Calculated properties

According to SevenNet-l3i5 (machine-learned potential), NbZrSrBaO6 (space group F-43m, #216) has a formation enthalpy of -2.96 eV per atom.
According to PET-OMat-S+D3(BJ) (machine-learned potential), GaTlSeTe (space group P-6m2, #187) (uniaxial strain ∥ [1-100]: -2.25%) has a volume of 29.4 Å3/atom.
According to PBE, In5P4As (space group I-4m2, #119) ((001) plane strained biaxially by +0.75%) has a theoretical Eg of 0.15 eV.
According to PET-OMat-S (machine-learned potential), CrSmGe3 (space group P63/mmc, #194) has a volume of 18.6 Å3/atom.
At the PBE+D3(BJ) level, NbW3S8 (space group Pmm2) (-0.5% biaxial strain in the (010) plane) shows an energy relative to the unstrained structure of 0.862 meV per atom and a mean in-plane stress (negative in compression) of -1.467 GPa.
According to r2SCAN, a sheet of HgSbSe2S has a hole effective mass (harmonic mean over directions) of 0.245 m_e.
At the MACE-MPA-0 (machine-learned potential) level, VTaTiSi6 (space group P2, #3) ((001) plane strained biaxially by -1%) shows an energy relative to the unstrained structure of 4.322 meV per atom and a mean in-plane stress (negative in compression) of -5.113 GPa.
According to PBE, CPb3 (space group P-4m2, #115) has a formation enthalpy of 0.83 eV per atom.
According to r2SCAN, Sc2InAlO6 (space group R3) has a lattice parameter a of 5.236 Å, a unit-cell edge length c of 14.00 Å, a mass per unit volume of 4.911 g/cm^3, a mean NN distance of 1.979 Å, a shortest O nearest-neighbour distance of 1.907 Å and a maximum distance from O to its first-shell neighbors of 2.284 Å.
At the PBE level, NiPdPtMn (space group Pmmm, #47) shows a theoretical Eg of 0.00 eV.
At the HSEsol level, Mn3TiO6 (space group R3, #146) shows a theoretical Eg of 1.54 eV.
At the WC level, SnPtMgLi (space group F-43m, #216) shows a formation enthalpy of -0.70 eV per atom.
According to PBEsol, spinel Ni3O4 ((001) plane strained biaxially by +2%) has an electronic density of states near the Fermi level (within about 0.4 eV) of 0.652 states/eV per atom, an energy relative to the unstrained structure of 5.075 meV per atom and a mean in-plane stress (negative in compression) of 4.160 GPa.
At the MACE-MPA-0 (machine-learned potential) level, skutterudite Ru4CeP12 (under 6 GPa) shows a frequency of the lowest Γ-point optical mode (negative values denote imaginary frequencies) of 93.11 cm-1.
According to r2SCAN, Al5P3Sb2 (space group R3m) has a hole effective mass (harmonic mean over directions) of 0.297 m_e.
At the PBE level, GaCu2ScO4 (space group P2/m, #10) shows a formation enthalpy of -1.82 eV per atom.
According to r2SCAN, Ge2BiSbS5 (space group Cm) (-0.5% uniaxial strain along [001]) has a lattice parameter a of 12.37 Å, a cell length b of 5.517 Å, a unit-cell edge length c of 8.650 Å, a mass per unit volume of 4.724 g/cm^3, a mean NN distance of 2.467 Å and a shortest Ge nearest-neighbour distance of 2.348 Å.
At the PET-OMAD-S (machine-learned potential) level, InYN2 (space group Pmmn, #59) shows a volume of 13.4 Å3/atom.
At the PBEsol level, CuGaOTe (space group P3m1) (at 1.5 GPa) shows a volume of 17.8 Å3/atom.
At the PET-OMAD-S (machine-learned potential) level, HgSiN2 (space group P3m1) (at 10 GPa) shows a volume of 11.6 Å3/atom.
At the SCAN level, pyrochlore Mn2Y2O7 ((001) plane strained biaxially by -0.75%) shows a theoretical Eg of 2.21 eV.
At the PBE+D4 level, Rb2Cs2Cl3Br (space group P4mm, #99) ((100) plane strained biaxially by -0.8%) shows an energy relative to the unstrained structure of 0.450 meV per atom and a mean in-plane stress (negative in compression) of -0.264 GPa.
According to revPBE, GaAlP2 (space group P3m1) (+1.6% uniaxial strain along [0001]) has a frequency of the lowest Γ-point optical mode (negative values denote imaginary frequencies) of 94.71 cm-1.
According to PBEsol, Ga2FeSe4 (space group I-42m, #121) (remark: doubtful: it includes the strain energy of another functional's geometry) has a formation enthalpy of -0.39 eV per atom.